Calculated properties

Al-site Si in zincblende AlAs [F-43m] (substituted fraction x = 1/16) was studied in DFT-r2SCAN, where its substitution energy equals 2.4 eV.

Within DFT-PBEsol, the (1 0 0) surface plane of IrGa3 [P4_2/mnm] (13.0 Å slab) is found to have a mean nearest-neighbor separation of 2.437 Å, a vertical distance between the film's topmost and bottommost nuclei of 12.00 Å and a shortest interatomic distance d_min of 2.366 Å.

Cd2ZnSeTe2 [Imm2] was studied in PBE0@PBE, where its calculated band gap equals 2.0 eV.

La4Hf3ZrO14 [R-3m] was studied in DFT-PBE, where its hole effective mass mh* harmonically averaged over directions equals 0.765 m₀, its G_VRH equals 86.37 GPa, its Hill Young's modulus EH equals 219.6 GPa, its largest normal-mode wavenumber at the simulation cell's Brillouin-zone center equals 726.8 cm⁻¹, its enthalpy of mixing ΔH_mix from the Fd-3m end members La2Zr2O7 and La2Hf2O7 equals 0.114 meV per atom and its νH equals 0.271.

The (100) surface of CoAl6 [C2/m] (12.9 Å film) was studied in DFT-r2SCAN (remark: doubtful: it includes the strain energy of another functional's geometry), where its surface energy equals 0.8 J/m².

A neutral Ga vacancy (next to 1 Ga and 3 Se) in a sheet of Ga2TeSe (36-atom cell) was studied in DFT-PBE (remark: doubtful), where its vacuum work function equals 5.0 eV.

The (110) surface of GdZn [Pm-3m] (7.7 Å film) was studied in PET-OMat-S (machine-learned potential), where its surface energy equals 0.8 J/m².

Within DFT-PBEsol, HfTa2Ge2Si4 [C222] is found to have an a-axis lattice constant of 4.871 Å, a length of lattice vector b of 8.412 Å, a lattice parameter c of 6.714 Å, a mass per unit volume of 9.632 g/cc, a mean nearest-neighbor separation of 2.594 Å and a shortest interatomic distance d_min of 2.536 Å.

Within PBE+D3(BJ), a neutral S vacancy in MoSSe [P6_3mc] (24 atoms per supercell) is found to have an average outward displacement of the defect's nearest neighbors of -0.028 Å and a largest host-atom relaxation distance of 0.036 Å.

Within DFT-PBEsol, the (11-20) surface plane of wurtzite MgO (9.9 Å slab) is found to have a mean nearest-neighbor separation of 1.939 Å, a vertical distance between the film's topmost and bottommost nuclei of 8.218 Å and a shortest interatomic distance d_min of 1.903 Å.

Within DFT-PBEsol, the (1 1 0) surface plane of LaAu [Pm-3m] (15.8 Å slab) is found to have a surface energy of 0.8 J/m².

The (1 1 0) surface plane of chalcopyrite AgGaS2 (8.2 Å slab) was studied in PBE0@PBE, where its ionization potential equals 7.2 eV.

Sc2AlIn3N6 [P2/m] was studied in DFT (LDA), where its calculated band gap equals 0.9 eV.

In the lab, undoped BiSeI (Pnma) shows an optical gap of 1.28 eV (optical absorption). I-site S in BiSeI [Pnma] (substituted fraction x = 1/8) was studied in rev-vdW-DF2, where its calculated width of the largest electronic gap close to EF equals 1.200 eV and its calculated energy gap between occupied and unoccupied states equals 0.000 eV.

Sn-site In in SnGe2Si5 [R3m] (substituted fraction x = 1/4) was studied in DFT-PBE (remark: doubtful: the moment doesn't fit the electron count, so bands are partly filled on this k-mesh), where its net magnetic moment of the simulation cell (spin only) equals 0.538 μ_B and its largest single-site spin moment (m_max) equals 0.039 μ_B.

Within DFT-r2SCAN, a substitutional Ni impurity in hexagonal close-packed Zn (substituted fraction x = 1/36) (remark: doubtful) is found to have a substitution energy of -0.5 eV.

Within DFT-PBEsol, Mn-site Cr in cubic perovskite RbMnF3 (substituted fraction x = 1/8) is found to have a net magnetic moment of the simulation cell (spin only) of 1 μ_B and a largest single-site spin moment (m_max) of 4.385 μ_B.

Within DFT-PBEsol, Hf substituting for Nb (site 5 of 6) in Nb2AsP [Cm] (5.56% Hf) is found to have a density of states within about 0.4 eV of the Fermi energy of 0.304 states/eV per atom.

Within DFT-PBEsol, HfWO4 [Cmmm] is found to have a volume per atom of 12 Å3/atom.

A sheet of HfZrSe4 was studied in BLYP, where its electron affinity equals 4.8 eV.

Within DFT-r2SCAN, the (0001) surface plane of corundum-type Ga2O3 (11.2 Å slab) is found to have a mean nearest-neighbor separation of 1.887 Å, a vertical distance between the film's topmost and bottommost nuclei of 9.243 Å and a shortest interatomic distance d_min of 1.779 Å.

The (0001) surface plane of 2H-Ag (4.7 Å slab) was studied in WC, where its density of states within about 0.2 eV of the Fermi energy equals 0.296 states/eV per atom.

Measurements on SiC (hexagonal (listed as wurtzite), P63mc) find a work function of 4.4 eV. Within DFT-PBE, the (10-10) surface plane of SiC [P6_3/mmc] (7.4 Å slab) is found to have a vacuum work function of 6.0 eV.

The (1 0 0) surface plane of BaSrHf2O6 [I-42m] (11.6 Å slab) was studied in DFT-PBEsol, where its mean nearest-neighbor separation equals 2.131 Å, its vertical distance between the film's topmost and bottommost nuclei equals 10.67 Å and its shortest interatomic distance d_min equals 1.928 Å.